amorphous multicomponent oxide with In, Ga and Zn cations in a mole ratio of 2:1:2, O atom (bonded to 2 In and 1 Zn; 2.66 Å from the defect) at interstitial H (charge -1; as H on metal; nearest metals Ga at 1.6 Å, Ga at 1.9 Å, Zn at 3.1 Å, In at 3.1 Å and Ga at 3.4 Å) | r2SCAN (remark: such values missed their lab check; a learned potential made the glass; usually not the lowest form at this charge; includes a lasting rearrangement of the glass) | electric quadrupole coupling constant C_Q of the O-17 nucleus: 2.48 MHz | quadrupolar asymmetry parameter ηQ: 0.79